At the r²SCAN+rVV10 level, the reaction Mo(CO)6 → Mo(CO)5* + CO* at a full inhibitor layer of butylphosphonic acid (bound by BuPO3H2 → PC4H10O3* + ½ H2; 5.6 per nm²), less one molecule per cell, on TiN (100), bare (supercell area of 1.78 nm²) (remark: not checked against measurements; a surface atom is drawn up, over an unknown barrier; from a constrained structure, not a true saddle; its electronic state is in doubt) shows an activation barrier (from the adsorbed state) of 5.66 eV.